Formula & System & Functional & Remark & Result \\
\hline
a-Ga-Zn-O (cation ratio Ga:Zn = 1:1) & O atom (neighbours Ga at 1.84 Å (which has 3 O), Ga at 1.98 Å (5 O), Zn at 1.98 Å (4 O); 2.78 Å from the defect) at an O vacancy holding one H (charge 0; as H on metal; the missing O was bonded to 2 Ga and 1 Zn; nearest metals Ga at 1.6 Å, Ga at 2.0 Å, Zn at 2.2 Å, Ga at 3.3 Å and Ga at 3.5 Å) & LAK on r²SCAN geometries & a learned potential made the glass; it may ionize in a larger cell; this form is never the stable one in HSE06 & s-channel spin population in the atom's projector augmented-wave sphere 0.009 electrons; on-site p spin magnetisation within the PAW radius 0.065 electrons \\
an O vacancy near the interface of orthorhombic Hf0.5Zr0.5O2(100) on amorphous SiO2 & 3.0 Å into the orthorhombic Hf0.5Zr0.5O2 from interface 2, at a site bonded to 2 Hf + 1 Zr & HSE06 & one site in one model; this method missed its lab check & thermodynamic transition level (+2/+1) with respect to the valence band maximum of orthorhombic Hf0.5Zr0.5O2 4.22 eV; transition level below conduction band of orthorhombic Hf0.5Zr0.5O2 (+2/+1) 1.34 eV; (+2/+1) charge transition level above the a-SiO2 VBM 4.63 eV; thermodynamic transition level (+2/+1), energy below the conduction band minimum of amorphous SiO2 2.84 eV \\
(10-10) surface of fluorinated wurtzite-type ZnO, 11.9 F atoms/nm² & ligand transfer F* + GaCl3 → Cl* + GaFCl2, which hands Cl to a top Zn atom (originally bonded to 4 F and 1 O), simulation cell with a 1.34 nm² cross-section parallel to the surface & r²SCAN+rVV10 & not checked against measurements; a surface atom is also pulled from its site; other bonds change too; the product has a lower form; the surface is metastable, as it has a lower form & ΔE_r from isolated reactants to desorbed products 1.06 eV; product desorption energy 2.58 eV \\
displacement of H2O from neutral [InCl3(H2O)3] by Cl⁻ in water to give the [InCl4(H2O)2]⁻ anion & - & ωB97M-V/SMD//B3LYP-D4 with no outer waters & this method missed its lab check; the method's mean absolute error on like measurements is 8.1 log units & base-10 logarithm of the binding constant K at 25 °C 8.0; standard Gibbs free energy of reaction at 25 °C -45.7 kJ mol⁻¹ \\
corundum (Al2O3) & Al-site Mg (MgAl), charge +1, spin 1, about C1 symmetry, nucleus: Mg with 6 O at 1.94 to 2.36 Å, part of the defect, 2.36 Å from the atom with the most spin & DD-PBE0 on HSE06 geometries & - & ²⁵Mg nuclear quadrupole coupling constant 11.7 MHz; atomic spin population (Voronoi partitioning) 0.006 electrons \\
C2H6(ads) → C2H5(ads) + H(ads) on Si-terminated C54-phase TiSi2(111) & - & harmonic transition-state theory on RPBE//rev-vdW-DF2 & - & lg(k_rev/s⁻¹) at 300 °C, site-normalised, unit coverages 2.2; base-10 logarithm of the reactive sticking coefficient at 300 °C -18.2 \\
gas-phase reaction Ru(CH2CHCHCH2)(PhEt) → Ru(CH2CHCHCH2) + PhEt & PhEt: ethylbenzene & a collision-limit estimate on PBE0-D3(BJ) with Lindemann falloff & not checked against measurements & decadic logarithm of the maximum rate coefficient in s⁻¹ at 300 °C in 100 Pa of N2 -7.5 \\
short-circuited W(110)/Hf0.5Zr0.5O2(001)/W(110) capacitor with a polar Pca2_1 film & t = 8 cation layers, cation-ordered, W (bcc) strained to lattice-match the film, abrupt monodomain model, P = 0 for cubic fluorite, 1/2 excess O per outermost cation site at the upper interface & LDA on r²SCAN+rVV10 geometries & not checked against measurements; such voltages were far off in lab checks, mostly with the wrong sign & built-in potential difference at zero D field (electron SBH, top minus bottom) -0.14 V \\
free pair of neutral hydrogen and neon atoms & lowest state found, E(AB) − E(A) − E(B) & scalar-relativistic LDA & not checked against measurements & V(r = 0.25 Å) 168.4 eV; V(r = 0.3 Å) 109.6 eV; V(r = 0.35 Å) 73.24 eV; V(r = 0.4 Å) 50.07 eV; V(r = 0.45 Å) 34.96 eV; V(r = 0.5 Å) 24.94 eV \\
a-MgSiO3 & reaction Si-O + HF → Si-F + H-O of one molecule with one Si-O bond, reaction at Si in 4-fold O coordination, cleaving a representative 1.61 Å bond to O that is linked to 2 Si and 1 Mg at 126° and 130° to the cleaved bond & PBE0-D3(BJ) on r²SCAN+rVV10 geometries & not checked against measurements; a learned potential made the glass; other bonds change too; the search is unsure in glasses with a metal & energy of the molecular precursor state relative to the gas-phase molecule plus the empty glass -0.10 eV \\
2-atom Co nanocluster on NH2- and H-functionalized Si(100)-(2×1) (one of each per dimer, all NH2 along one edge of the row) & lowest energy found, reactions with the surface allowed & PBEsol & the same calculation in r2SCAN+rVV10 missed its lab check; an atom lies within the surface; it reacts with the surface, and a lower structure may well be missing & energy gain per atom on clustering of isolated adatoms (positive if clustering is favourable) -0.29 eV; energy per atom relative to the bulk metal 0.93 eV; binding energy per atom relative to free atoms (positive = bound) 4.89 eV \\
a-Ga-Zn-O (cation ratio Ga:Zn = 5:1) & Ga atom (neighbours O at 1.84, 1.86, 1.86 and 1.87 Å; nearest metal Zn at 2.82 Å; 5.17 Å from the defect) at an O vacancy holding one H (charge 0; as H on metal; the missing O was bonded to 3 Ga; nearest metals Ga at 1.7 Å, Ga at 2.2 Å, Ga at 2.4 Å, Ga at 3.1 Å and Zn at 3.5 Å) & HSE06 on r²SCAN geometries & a learned potential made the glass; this form is never the stable one in HSE06 & s-channel spin population in the atom's projector augmented-wave sphere 0.005 electrons; on-site p spin magnetisation within the PAW radius 0.004 electrons; l = 2 spin population in the atom's PAW augmentation sphere 0.001 electrons \\
bare (111) face of copper & reaction Hf(NEtMe)4 → C12H31HfN4* + H* (by C-H scission; Hf(NEtMe)4 = tetrakis(ethylmethylamido)hafnium) at a full inhibitor layer of 3-hexyne (bound by hexyne → C6H9* + ½ H2; 2.7 per nm²), 10 Pa gas pressure, 1.48 nm² cell & transition-state theory on rev-vdW-DF2//r²SCAN+rVV10 & not checked against measurements; a product has no bond to the surface, and might desorb; an unconfirmed saddle; the inhibitors move aside, over an unknown barrier; with estimated vibrations & log10 of the reverse rate constant in s⁻¹ at 250 °C 11.1 \\
amorphous 3:1:2 indium-gallium-zinc oxide & Zn atom (bonded to 4 O; 2.60 Å from the defect) at an O vacancy holding one H (charge +1; as H on metal; the missing O was bonded to 2 In and 2 Zn; nearest metals Zn at 1.8 Å, In at 2.1 Å, In at 2.5 Å, Zn at 2.6 Å and In at 3.1 Å) & r2SCAN & such values missed their lab check; a learned potential made the glass & QCC C_Q for Zn-67 21.6 MHz; quadrupole asymmetry parameter η 0.55 \\
(10-10) LaCl3 & reaction La* + TMEDA(g) → La(TMEDA)* (TMEDA = tetramethylethylenediamine) at a top La atom (originally bonded to 8 Cl), simulation cell with a 1.96 nm² cross-section parallel to the surface & RPBE//r²SCAN+rVV10 & not checked against measurements; a state may be metastable & reaction energy ΔE for taking up the ligand 0.35 eV \\
single Si atom adsorbed on clean GaN(10-10) & - & r²SCAN+rVV10 & not checked against measurements; the adatom is metastable, as it's lower once it enters or rearranges the surface & adatom adsorption energy, E_ads = E(slab+atom) − E(slab) − E(atom) -3.587 eV \\